Computed values

- RbBaCl₃ in No. 148: G0W0+BSE binding energy of the lowest Q = 0 exciton 1.121 eV, lowest bright exciton energy 6.991 eV, 589 nm refractive index with excitonic contributions included 1.602
- Sr₄Sn₃O₁₀ in No. 139: HSE06 computed VBM–CBM gap 3.5 eV
- Rb₃AlF₆ in No. 139: HSE06 average electron effective mass 0.53 m_0
- Ag3InSn2 in P6/mmm: PBEsol lowest zone-center optical phonon frequency (negative if imaginary) 42.22 1/cm
- CaIrO3-type Al2O3 in Cmcm, at 3 GPa: r2SCAN average electron effective mass 0.38 m_0
- La₆IrO₁₂ in No. 148, ε_biax = +2% in the (0001) plane: r2SCAN a-axis lattice constant 10.51 Å, cell length c 9.764 Å, ρ_calc 6.497 g/cm3, mean distance to the closest neighbouring atom 2.214 Å, shortest La–neighbor distance in the first coordination shell 2.355 Å, distance from La to its farthest first-shell neighbor 2.824 Å
- Ca₂Ni₃CuSnSi in No. 156: SOGGA ΔH_f -0.4 eV atom⁻¹
- MnRh2Ga4 in P4/mmm: PBEsol bulk modulus B_0 152 GPa
- Mo₃VO₈ in No. 25: PBEsol+DMFT maximum PM-phase persistent d-shell moment 1.316 Bohr magnetons, largest instantaneous d-shell moment m_inst 1.975 Bohr magnetons, mass enhancement factor 2.774
- Ta₂FeSi₂ in No. 127: PET-OMat-S (machine-learned potential) modulus of rigidity (Hill average) 112.9 GPa, modulus of elasticity (Hill average) 286.1 GPa, C11 340.1 GPa, C12 184.2 GPa, C13 123.7 GPa, C33 310.3 GPa
- Mg3ZnPb2S4Se2 in P1, -0.75% biaxial strain in the (001) plane: TPSSh computed lowest direct band-gap energy E_dir 2.653 eV
- TiMoCN in No. 160: PET-OMAD-S (machine-learned potential) (remark: without LO-TO splitting) highest phonon wavenumber at q = 0 (without LO–TO splitting) 696 1/cm
- Ni₅Cu₂Au₂ in No. 71, ε_biax = +2% in the (001) plane: PET-OMat-S (machine-learned potential) strain energy 8.231 meV per atom, mean biaxial stress (tension positive) 5.195 GPa
- Al3In3N3P2As in P1: PET-OMat-S (machine-learned potential) lowest zone-center optical phonon frequency (negative if imaginary) 28.26 1/cm
- C₈H₆Te₂ in No. 14: rVV10 (remark: without LO-TO splitting) highest phonon wavenumber at q = 0 (without LO–TO splitting) 3131 1/cm
- Au₄In₃Sn₃ in No. 156: MS2 computed VBM–CBM gap 0.0 eV
- SrCoRh₄P₂ in No. 71: RPA@r²SCAN (remark: doubtful: it includes the strain energy of another functional's geometry) ΔH_f -0.6 eV atom⁻¹
- KLiSn₄Cl₁₀ in No. 97: rev-vdW-DF2 (remark: doubtful: it includes the strain energy of another functional's geometry) ΔH_f -1.3 eV atom⁻¹
- Sn2PbBi2 in I4/mmm: HSE06 mean atomic volume 31 Å³ per atom
- C5H12O4 in I-4: HSE06 computed lowest direct band-gap energy E_dir 6.984 eV, hole effective mass (harmonic mean over directions) 2.741 m_0
- BaPtCdGa₂ in No. 119, uniaxial strain ∥ [110]: -2.25%: HSE06 near-Fermi-level density of states (DOS, window half-width ≈ 0.2 eV) 0.525 states/eV per atom
- CoNiZrSi₂ in No. 22, at the lattice parameters of CoPdZrSi₂: r2SCAN near-Fermi-level density of states (DOS, window half-width ≈ 0.4 eV) 0.469 states/eV per atom, spin polarisation near the Fermi level -2.69 %, maximum spin magnetic moment on a single atom 1.034 Bohr magnetons
- Ca4Ni4Cd in C2/m: PBEsol lowest zone-center optical phonon frequency (negative if imaginary) 75.18 1/cm
- Ru₂CuNiAl₄ in No. 99: TM near-Fermi-level density of states (DOS, window half-width ≈ 0.2 eV) 0.541 states/eV per atom